First-principles data

Task: estimate the strained cells' stresses (r2SCAN+rVV10) result for SSe4Zn5 in R3m.
Answer: longitudinal modulus, as AMSET was given it 111 GPa

Task: estimate the strained cells' stresses (r2SCAN) result for Ag2BeGeO4 in I-4.
Answer: longitudinal modulus, as AMSET was given it 169 GPa

Q: What does strained cells' stresses (r2SCAN+rVV10) give for BrPSr2 in R-3m?
A: The longitudinal modulus, as AMSET was given it is 64 GPa.

Task: estimate the strained cells' stresses (r2SCAN) result for half-Heusler NiSbSc in F-43m.
Answer: longitudinal modulus, as AMSET was given it 212 GPa

Q: What does strained cells' stresses (r2SCAN+D4) give for tetradymite-type Bi2SeTe2 (temperature: 600, carriers: holes, doping: 19)?
A: The longitudinal modulus, as AMSET was given it is 50 GPa.

Task: estimate the strained cells' stresses (r2SCAN+rVV10) result for YCu2ScTe4 in P3m1 (temperature: 300, bands: hse06, carriers: holes, doping: 19).
Answer: longitudinal modulus, as AMSET was given it 95 GPa

Q: What does strained cells' stresses (r2SCAN) give for AlCOSc in R-3m (temperature: 600, bands: hse06, carriers: electrons, doping: 19)?
A: The longitudinal modulus, as AMSET was given it is 358 GPa.

Q: What does strained cells' stresses (r2SCAN) give for AgMg2GaS4 in Pmn21 (temperature: 600, bands: hse06, carriers: holes, doping: 19)?
A: The longitudinal modulus, as AMSET was given it is 90 GPa.

Q: What does strained cells' stresses (r2SCAN) give for sodium indate in R-3m?
A: The longitudinal modulus, as AMSET was given it is 190 GPa.

Q: What does strained cells' stresses (r2SCAN+rVV10) give for Cd2CuGaTe4 in I-4 (temperature: 300, bands: hse06, carriers: holes, doping: 19)?
A: The longitudinal modulus, as AMSET was given it is 75 GPa.

Task: estimate the strained cells' stresses (r2SCAN) result for K4ZnF6 in R-3c.
Answer: longitudinal modulus, as AMSET was given it 64 GPa

Q: What does strained cells' stresses (r2SCAN) give for SrAg2GeSe4 in I222?
A: The longitudinal modulus, as AMSET was given it is 60 GPa.

Q: What does strained cells' stresses (r2SCAN+rVV10) give for AgBi2ClSe3 in P2_1/m?
A: The longitudinal modulus, as AMSET was given it is 75 GPa.

Task: estimate the strained cells' stresses (r2SCAN) result for MgNa2O4Si in Pc.
Answer: longitudinal modulus, as AMSET was given it 130 GPa

Q: What does strained cells' stresses (r2SCAN+rVV10) give for BrNbTe4 in C2/c?
A: The longitudinal modulus, as AMSET was given it is 39 GPa.

Q: What does strained cells' stresses (r2SCAN+rVV10) give for Sr2SbBr in R-3m?
A: The longitudinal modulus, as AMSET was given it is 48 GPa.

Task: estimate the strained cells' stresses (r2SCAN+rVV10) result for Be2Te3Zn in Imm2 (temperature: 600, bands: hse06, carriers: holes, doping: 19).
Answer: longitudinal modulus, as AMSET was given it 106 GPa

Task: estimate the strained cells' stresses (r2SCAN) result for K2AgSb in Cmcm.
Answer: longitudinal modulus, as AMSET was given it 33 GPa

Task: estimate the strained cells' stresses (r2SCAN+rVV10) result for chalcopyrite AsGa2P in I-42d.
Answer: longitudinal modulus, as AMSET was given it 153 GPa

Task: estimate the strained cells' stresses (r2SCAN) result for O8ScSe2V in P2_1/c.
Answer: longitudinal modulus, as AMSET was given it 79 GPa

Task: estimate the strained cells' stresses (r2SCAN) result for Cd4Se5Zn in R3m.
Answer: longitudinal modulus, as AMSET was given it 75 GPa

Q: What does strained cells' stresses (r2SCAN+rVV10) give for BiIn3S6 in P2_1/m?
A: The longitudinal modulus, as AMSET was given it is 68 GPa.

Q: What does strained cells' stresses (r2SCAN) give for chalcopyrite MgSiAs2 in I-42d?
A: The longitudinal modulus, as AMSET was given it is 109 GPa.

Task: estimate the strained cells' stresses (r2SCAN+rVV10) result for CaIr2P2 in P3221 (temperature: 600, carriers: electrons, doping: 19).
Answer: longitudinal modulus, as AMSET was given it 229 GPa

Q: What does strained cells' stresses (r2SCAN) give for alpha-zinc orthovanadate?
A: The longitudinal modulus, as AMSET was given it is 200 GPa.

Task: estimate the strained cells' stresses (r2SCAN+rVV10) result for CdZn3S4 in P-43m.
Answer: longitudinal modulus, as AMSET was given it 114 GPa

Q: What does strained cells' stresses (r2SCAN) give for BrFTl in P4/mbm (temperature: 900, bands: hse06, carriers: holes, doping: 19)?
A: The longitudinal modulus, as AMSET was given it is 41 GPa.

Q: What does strained cells' stresses (r2SCAN+rVV10) give for Be2CdSe3 in Fdd2?
A: The longitudinal modulus, as AMSET was given it is 116 GPa.

Q: What does r2SCAN give for LaVN3 in P1 (temperature: 900, carriers: electrons, doping: 19)?
A: The longitudinal modulus, as AMSET was given it is 223 GPa.

Q: What does strained cells' stresses (r2SCAN) give for K2O2Pt in Immm?
A: The longitudinal modulus, as AMSET was given it is 89 GPa.

Task: estimate the strained cells' stresses (r2SCAN) result for BeO2Zn in I-42d (temperature: 300, bands: hse06, carriers: electrons, doping: 19).
Answer: longitudinal modulus, as AMSET was given it 297 GPa

Task: estimate the strained cells' stresses (r2SCAN+rVV10) result for RbAuS3 in C2/c.
Answer: longitudinal modulus, as AMSET was given it 27 GPa